Crystal, Symmetry, Theory, Result, measured
Mn4AsBr5, "I-4, no. 82", r2SCAN+U+rVV10, D_calc 4.55 g/cc; energy relative to the most stable decomposition products 69 meV per atom, -
Li5CuS3, I-4m2, r2SCAN meta-GGA, D_calc 2.41 g/cc; energy relative to the most stable decomposition products 13 meV per atom; cohesive energy per atom 3.57 eV per atom, -
bracewellite (chromium oxyhydroxide), -, r2SCAN+rVV10, D_calc 4.41 g/cc; energy relative to the most stable decomposition products -10 meV per atom; cohesive energy per atom 4.92 eV per atom, "density = 4.47 g/cm³ (bracewellite, single crystal)"
spinel silver molybdate, -, DFT (PBE), D_calc 5.95 g/cc; energy relative to the most stable decomposition products 6 meV per atom; cohesive energy per atom 4.58 eV per atom, "density = 6.18 g/cm³ (cubic, 298 K)"